## a-InGaZnO4 (low density, 4.75 g/cc), In atom (bonded to 5 O; 3.92 Å from the defect) at an O vacancy holding one H (charge -1; as H on metal; the missing O was bonded to 1 In, 1 Ga and 1 Zn; nearest metals In at 2.0 Å, Zn at 2.0 Å, Ga at 2.0 Å, Ga at 3.0 Å and Zn at 3.7 Å)
r2SCAN meta-GGA results
remark: not checked against measurements; a learned potential made the glass; it may ionize in a larger cell; metals trap two of the electrons, and in HSE06 such forms are almost never as stable as charge +1; without the cell's charged background, about 0.2 eV higher per unit of positive charge; with the core hole its sign may differ
initial-state In 1s core-level shift (CLS) from the mean In binding energy in the defect-free film: -0.03 eV
initial-state ΔBE(In 1s) vs. the same atom without the defect: -0.23 eV